First-principles data

* GaN (gallium nitride), [0001], [1$\bar{1}$00] shear strain component = +4.5%: PBEsol on HSE06 bands with spin–orbit coupling electron mobility at 300 K (mean over directions) 1719 cm²/(V s), hole mobility at 300 K (mean over directions) 145.3 cm²/(V s); vs observed: unstrained GaN (wurtzite, P63mc): electron mobility = 1250 cm²/(V s), hole mobility = 30 cm²/(V s) (300 K)
* zinc-blende BP [F-43m], -2.4% biaxial strain in the (111) plane: PBEsol on HSE06 bands with spin–orbit coupling electron mobility at 300 K (mean over directions) 745.0 cm²/(V s), electron mobility at 300 K (in the strained plane, on average) 613.8 cm²/(V s), electron mobility at 300 K (normal to the strained plane) 1007 cm²/(V s), hole mobility at 300 K (mean over directions) 1747 cm²/(V s), hole mobility at 300 K (in the strained plane, on average) 2210 cm²/(V s), hole mobility at 300 K (normal to the strained plane) 821.0 cm²/(V s); vs observed: unstrained BP (F-43m): hole mobility = 500 cm²/(V s) (300 K, drift mobility, purest material); unstrained BP (zincblende, F-43m): electron mobility = 40 cm²/(V s) (300 K, approximate)
* LiAgTe (lithium silver telluride) [#216]: PBEsol on HSE06 bands with spin–orbit coupling electron mobility at 300 K (mean over directions) 524.5 cm²/(V s), hole mobility at 300 K (mean over directions) 105.9 cm²/(V s)
* ScZnAlO$_4$ (scandium zinc aluminum oxide) [#160], +2.4% [0001] uniaxial strain: PBEsol on HSE06 bands with spin–orbit coupling electron mobility at 300 K (mean over directions) 163.5 cm²/(V s), electron mobility at 300 K (along the stress) 144.8 cm²/(V s), electron mobility at 300 K (across the stress, on average) 172.9 cm²/(V s)